DFT results

Task: estimate the ωB97M-V/SMD//B3LYP-D4 result for the H$_2$O$_2$ + Si(OH)(GeH$_3$)$_3$ reaction yielding H$_2$O + Si(OH)(GeH$_3$)$_2$(OGeH$_3$) in water (1 mol dm⁻³ in pure water, undissociated forms, no explicit solvent) (remark: checked against only a few measurements).
Answer: Gibbs free energy of reaction at 25 °C -446.1 kJ/mol and electronic reaction energy -460.7 kJ/mol

Task: estimate the ωB97M-V/SMD//B3LYP-D4 result for the aqueous reaction H2O + Zr(OH)3(NH2) → NH3 + Zr(OH)4 (undissociated molecules at 1 mol/L in pure water, no explicit solvent) (remark: checked against only a few measurements).
Answer: Gibbs free energy of reaction at 25 °C -66.4 kJ/mol and electronic reaction energy -38.8 kJ/mol

Task: estimate the PBE0-D3(BJ)/SMD//B3LYP-D4 result for the aqueous reaction Si(NH2)3(NHSiH3) + H3PO4 → SiH3(NH2) + Si(NH2)3(OP(O)(OH)2) (undissociated molecules at 1 mol/L in pure water, no explicit solvent) (remark: checked against only a few measurements).
Answer: Gibbs free energy of reaction at 25 °C -76.4 kJ/mol

Task: estimate the r2SCAN-D4/SMD//B3LYP-D4 result for the aqueous reaction HF + [Si(OH)(BH3)(SiH3)2]⁻ → [SiF(OH)(BH3)(SiH3)]⁻ + SiH4 (1 mol dm⁻³ in pure water, undissociated forms, no explicit solvent) (remark: ωB97M-V favors borates' fluorination far too much, to judge by measurements; the continuum hydrates HF too weakly; continuum solvation is poor at so high a charge).
Answer: Gibbs free energy of reaction at 25 °C -140.4 kJ/mol

Q: What does ωB97M-V/C-PCM//B3LYP-D4 give for the HF + Si(OH)(OSiH$_3$)$_2$(NHSiH$_3$) reaction yielding SiH$_3$(OH) + SiF(OH)(OSiH$_3$)(NHSiH$_3$) in water (1 mol dm⁻³ in pure water, undissociated forms, no explicit solvent) (remark: checked against only a few measurements)?
A: The Gibbs free energy of reaction at 25 °C is -26.9 kJ/mol.

Task: estimate the r2SCAN-D4/SMD//B3LYP-D4 result for the aqueous reaction H2O + Y(OH)2(OYF(OH)(H2O))(H2O) → YF(OH)2(H2O) + Y(OH)3(H2O) (undissociated molecules at 1 mol/L in pure water, no explicit solvent) (remark: checked against only a few measurements).
Answer: Gibbs free energy of reaction at 25 °C 43.3 kJ/mol

Q: What does ωB97M-V/SMD//B3LYP-D4 give for the HF + SiH(OH)$_2$(GeH$_3$) reaction yielding SiHF(OH)$_2$ + GeH$_4$ in water (1 mol dm⁻³ in pure water, undissociated forms, no explicit solvent) (remark: checked against only a few measurements; the continuum hydrates HF too weakly)?
A: The Gibbs free energy of reaction at 25 °C is -149.4 kJ/mol and the electronic reaction energy is -141.1 kJ/mol.

Q: What does ωB97M-V/C-PCM//B3LYP-D4 give for the HF + SiH(OH)$_2$(SiH$_3$) reaction yielding SiF(OH)$_2$(SiH$_3$) + H$_2$ in water (1 mol dm⁻³ in pure water, undissociated forms, no explicit solvent) (remark: checked against only a few measurements)?
A: The Gibbs free energy of reaction at 25 °C is -131.7 kJ/mol.

Task: estimate the ωB97M-V/SMD//B3LYP-D4 result for the aqueous reaction H3PO4 + [Si(OH)3(OB(OH)3)]⁻ → Si(OH)3(OP(O)(OH)2) + [B(OH)4]⁻ (1 mol dm⁻³ in pure water, undissociated forms, no explicit solvent) (remark: checked against only a few measurements).
Answer: Gibbs free energy of reaction at 25 °C 18.6 kJ/mol and electronic reaction energy 20.8 kJ/mol

Q: What does ωB97M-V/SMD//B3LYP-D4 give for the aqueous reaction H3PO4 + H6N2O2Si2 (SMILES O[Si]1(O)N[SiH2]N1) → Si(OH)2(NHSiH2NH2)(OP(O)(OH)2) (undissociated molecules at 1 mol/L in pure water, no explicit solvent) (remark: checked against only a few measurements)?
A: The Gibbs free energy of reaction at 25 °C is -121.4 kJ/mol and the electronic reaction energy is -185.5 kJ/mol.

Q: What does ωB97M-V/SMD//B3LYP-D4 give for the aqueous reaction H2O + In(OH)2(OInF2(H2O))(H2O) → InF2(OH)(H2O) + In(OH)3(H2O) (undissociated molecules at 1 mol/L in pure water, no explicit solvent) (remark: checked against only a few measurements)?
A: The Gibbs free energy of reaction at 25 °C is 40.4 kJ/mol and the electronic reaction energy is 69.8 kJ/mol.

Task: estimate the ωB97M-V/C-PCM//B3LYP-D4 result for the H$_2$O$_2$ + GeH$_2$(OH)(SnH$_3$) reaction yielding H$_2$O + GeH$_2$(OH)(OSnH$_3$) in water (1 mol dm⁻³ in pure water, undissociated forms, no explicit solvent) (remark: checked against only a few measurements).
Answer: Gibbs free energy of reaction at 25 °C -353.1 kJ/mol